Calculated properties

Q: What does r²SCAN+D3(BJ) give for NbW3S5Se3 (space group P3m1)?
A: The average DOS within approximately ±0.4 eV of the Fermi level is 0.203 states/eV per atom.